Compound  Symmetry  Case  Theory  Result  experimental value
Ga2Sb2Se3Te3  P2/m  -  optB88-vdW  density of electronic states g(E) within roughly 0.2 eV on either side of the Fermi level 0.424 states/eV per atom  -
rhombohedral ZrBi2PbO6  R3, no. 146  -  PBEsol  mean atomic volume 16 Å3/atom  -
cubic SnNiPtMn  F-43m, no. 216  pressure: 4 GPa  r2SCAN  density of electronic states g(E) within roughly 0.2 eV on either side of the Fermi level 0.447 states/eV per atom; mean magnitude of the group velocity on the Fermi surface 6.662 10⁵ m/s; spin polarization around the Fermi energy -17.27 %; max. atomic spin moment ms 3.953 μB  -
β-TaNO  P21/c, no. 14  +1.5% [001]/[010] shear strain  r2SCAN0  calculated energy gap 4.2 eV  unstrained TaNO (P21/c): band gap = 2.29 eV
tetragonal Mg3BN3  P4/mmm, no. 123  under uniaxial strain of +1.5% in the [001] direction  HSE06  calculated min. direct gap 1.714 eV; strain energy per atom 1.932 meV per atom; uniaxial normal stress (compression negative) 4.012 GPa  -
orthorhombic TaLa3Se7  Cmcm, no. 63  -  r2SCAN  effective mass of electrons 0.41 m_e  -
hexagonal SbCl5  P63/mmc, no. 194  -  r2SCAN  effective mass of electrons 0.56 m_e  -
HfZr2Pt2NiAl3  Cm  -  SevenNet-l3i5 (machine-learned potential)  formation energy per atom -0.9 eV atom⁻¹  -